[r2SCAN+rVV10] bare Cu(111), reaction Hf(OtBu)4 → C16H35HfO4* + H* (by C-H scission; Hf(OtBu)4 = tetrakis(tert-butoxo)hafnium) at a full inhibitor layer of acetic acid (bound by AcOH → C2H3O2* + ½ H2; 6.7 per nm²), less one molecule per cell,, 1.48 nm² cell (remark: the inhibitors move aside, over an unknown barrier): interatomic distance between the reacting carbon and hydrogen atoms at the transition state = 1.86 angstrom, interatomic distance between the reacting hydrogen and copper atoms at the transition state = 1.57 angstrom, interatomic distance between the reacting carbon and copper atoms at the transition state = 2.19 angstrom